| crystal | space group | functional | remark | result |
|---|---|---|---|---|
| ZnPdIrRuNiY | Cm, #8 | r2SCAN | the magnetic order is undecided | magnetic moment per atom 0.0 μB/atom |
| Co<sub>2</sub>BaO<sub>4</sub> | Cmc2<sub>1</sub>, #36 | HSE06 | - | volume per atom 15 Å^3/atom |
| SnAgCoGe<sub>2</sub> | P1, #1 | r2SCAN | - | calculated E<sub>g</sub> 0.0 eV |
| VAl<sub>3</sub>O<sub>6</sub> | R3, #146 | r²SCAN+U | - | volume per atom 9 Å^3/atom |